Simulation summary

Within HSE06, an Ir interstitial in GaN (charge 0, spin 1/2, about Cs symmetry, nucleus: Ga with 4 N at 1.95 to 1.99 Å and 1 Ir at 2.58 Å, 2.58 Å from the atom with the most spin, mean of 2 alike) is found to have a quadrupole coupling eQVzz/h of ⁶⁹Ga of 12.3 MHz, a field-gradient asymmetry η of 0.53, a net spin on the atom (in its Voronoi cell) of -0.001 electrons, a net s spin on the atom (in its PAW sphere) of -0.001 electrons and a net p spin on the atom (in its PAW sphere) of -0.001 electrons.

Rh replacing Ga in monoclinic Ga$_{2}$O$_{3}$ (charge +1, spin 1/2, on the Ga site with 6 O at a mean 2.00 Å, about Cs symmetry, nucleus: Ga with 4 O at 1.82 to 1.90 Å, 3.34 Å from the atom with the most spin) was studied in DD-PBE0 on HSE06 geometries, where its quadrupole coupling eQVzz/h of ⁶⁹Ga equals 21.1 MHz and its net spin on the atom (in its Voronoi cell) equals 0.004 electrons.